Computed values

We ran r2SCAN+rVV10 on the band of the O-H stretch of hydrogen-bonded OH bonded to Si (one mode per cell) at the reacting site after the step O-H* + O-HfCl3* → (O)2HfCl2* + HCl (earlier: HfCl4 binds at O-H and loses Cl as HCl) on OH-terminated amorphous SiO2 (4.1 OH nm⁻²) (computational cell 1.5 nm² in area) (remark: not checked against measurements; one small patch, and a learned potential made the glass; the product may have lower forms) and found that its integrated IR absorption intensity per cell, polarised along the surface normal is 0.8 km/mol.
When the band of the symmetric Si-H stretch of SiH2 bonded to two Si (one mode per cell) at the reacting site after the step SiH2(g) → SiH2* (at the two atoms of one dimer (bare Si and bare Si)) on clean (2 × 1) Si(001) surface (computational cell 2.4 nm² in area) is calculated with PBEsol (remark: not checked against measurements; the product may have lower forms), the integrated IR absorption intensity per cell, polarised along the surface normal is 29 km/mol.
When the band of the twist of NH2 bonded to Hf and Si (mixed with the rock of NH2 bonded to Hf and Si; the lower in wavenumber of 2 such; one mode per cell) at the reacting site after the step N-HfCl3* + NH3 → N-HfCl2(NH2)* + HCl (earlier: HfCl4 binds at N-H and loses Cl as HCl) on β-Si3N4(0001) with 6.0 NH2/nm² and 6.0 NH/nm² (computational cell 1.5 nm² in area) is calculated with PBEsol (remark: not checked against measurements; the product may have lower forms), the integrated IR absorption intensity per cell, polarised along the surface normal is 0.8 km/mol.
We ran rev-vdW-DF2 on the band of the O-H stretch of OH bonded to three Al (7 modes per cell) on chlorinated α-Al2O3(0001), with 5.1 terminal Cl and 5.1 bridging OH per nm² (computational cell 1.4 nm² in area) (remark: not checked against measurements) and found that its integrated IR absorption intensity per cell, polarised along the surface normal is 150 km/mol.
When the band of the bend of OH bonded to two Hf (the highest in wavenumber of 5 such; one mode per cell) at the reacting site after the step O-H* + HfCl4 → O-HfCl3* + HCl on hydroxylated (-111) face of monoclinic-phase HfO2 with singly coordinated OH at 2.3 nm⁻² and bridging OH at 2.3 nm⁻² (computational cell 1.3 nm² in area) is calculated with rev-vdW-DF2 (remark: not checked against measurements; the product may have lower forms), the integrated IR absorption intensity per cell, polarised along the surface normal is 0.7 km/mol.